Calculated properties

crystal	symmetry	case	method	remark	result
single F-for-O substitution in amorphous-phase InGaZnO4	-	O site with d(O–Ga) = 1.85 Å, d(O–Zn) = 2.05 Å and d(O–In) = 2.16, 2.55 Å in the defect-free cell, εF at CBM, μ = ½E(F2) and ½E(O2)	HISS	a learned potential made the glass; not checked against measurements; one site in one model	defect formation energy, q = +1 -0.52 eV; defect formation energy, q = -1 0.49 eV
F + Na system (two neutral atoms in free space)	-	spin-polarized (unrestricted), lowest state found	scalar-relativistic r2SCAN	spin-contaminated, so the true ground state's may differ	number of unpaired electrons (nα − nβ) at r = 0.125 Å 0.00; number of unpaired electrons (nα − nβ) at r = 0.25 Å 0.00; number of unpaired electrons (nα − nβ) at r = 0.35 Å 0.00; number of unpaired electrons (nα − nβ) at r = 1 Å 0.00
elementary step Si(CH3)2(OC(CH3)(CHC(CH3)(O)))* → Si(CH3)2* + acac* over Ir(111)	-	acac: acetylacetonate	harmonic transition-state theory on RPBE//rev-vdW-DF2	-	log10 of the rate constant of the forward reaction in s⁻¹ at 200 °C 6.0; log10 of the rate constant of the forward reaction in s⁻¹ at 300 °C 7.2; log10 of the rate constant of the forward reaction in s⁻¹ at 400 °C 8.1; log10 of the reverse rate constant in s⁻¹ at 300 °C, per site at unit coverages 6.5
the Σ3 (44-5)/(-2-27)[1-10] asymmetric tilt grain boundary in fcc Al	-	-	PBEsol + Landauer transport	the same calculation in r2SCAN missed its lab check	RA product 0.231 fΩ m²; average reflection probability R for electrons incident from the (44-5) grain 24.4 %; average reflection probability R for electrons incident from the (-2-27) grain 27.0 %; Landauer G/A 1.112 ×10¹⁵ S/m²
OH⁻ + IrO2 fragmentation channel of gas-phase IrO2(OH)⁻	-	-	ωB97M-V//ωB97X-D3(BJ)	not checked against measurements	reaction energy for dissociation at 0 K 4.09 eV
zinc-blende InP	F-43m	Ta on In's site, neutral, 2 unpaired electrons	DFT-r2SCAN	-	isotropic on-site force constant of Ta 15.6 eV/Å²
Mo	Im-3m	free-standing 0.73 nm thick (111) film, 8 atomic layers, with 5.8 N atoms/nm² adsorbed in an ordered layer on the top face, 300 K, current along [10-1], by projection on atomic spheres	DFT-r2SCAN	-	ballistic conductance projected onto layer 6 from the top, normalized to the total 14.9 %; ballistic conductance projected onto layer 7 from the top, normalized to the total 12.9 %; ballistic conductance projected onto layer 8 from the top, normalized to the total 14.3 %
Ru(0001), with a quarter layer of O in hcp hollows (2×2)	-	Cl atom (bonded to 3 Ru of the surface; one of 2 alike) of reacted PCl3 (split into ClP (on O and Ru) and 2 × Cl (on Ru)), coverage 0.99 per nm²	r2SCAN+rVV10	other products may be lower	smallest r(Cl–Ru) to a substrate atom 2.45 angstrom; longest Cl–Ru bond length to the surface 2.51 angstrom; z coordinate relative to the highest non-hydrogen atom of the slab without adsorbate 0.8 angstrom
L12 Cu3Au	Pm-3m	-	RPBE + Boltzmann transport	the same calculation in r2SCAN missed its lab check	resistivity due to electron-phonon scattering at 295 K 3.31 uOhm cm; resistivity due to electron-phonon scattering at 373 K 4.24 uOhm cm; resistivity due to electron-phonon scattering at 673 K 7.70 uOhm cm
reaction Ti(N(CH3)2)(NH2)(Cp)* → Ti(NH2)(Cp)* + N(CH3)2* on N/Ti-terminated TiN(100)	-	-	harmonic transition-state theory on r2SCAN+rVV10//rev-vdW-DF2	the same calculation in rev-vdW-DF2 missed its lab check on barriers	log10 of the rate constant of the forward reaction in s⁻¹ at 200 °C -2.0; log10 of the rate constant of the forward reaction in s⁻¹ at 300 °C 0.7; log10 of the rate constant of the forward reaction in s⁻¹ at 400 °C 2.5; log10 of the reverse rate constant in s⁻¹ at 300 °C, per site at unit coverages 6.9
a-Al2O3 (7.2 OH/nm²)	-	reaction Mo(CO)6 → Mo(CO)5* + CO at a full inhibitor layer of aniline (bound by aniline + OH* → C6H6N* + H2O; 4.5 per nm²), at a gas pressure of 10 Pa, in a 1.11 nm² simulation cell	transition-state theory on HSE06-D3(BJ)//r2SCAN+rVV10	not checked against measurements; from a constrained structure, not a true saddle; one patch of a glass that a learned potential made; the slab has a lower form; with estimated vibrations	log10 of the rate constant from the adsorbed state in s⁻¹ at 250 °C -64.3
N(CH3)2* decomposition to CH3NCH2* + H* over Mo/N-terminated β-Mo2N(001)	-	-	rev-vdW-DF2	this method missed its lab check	ETS − EIS, with the adsorbed reactant as initial state 0.49 eV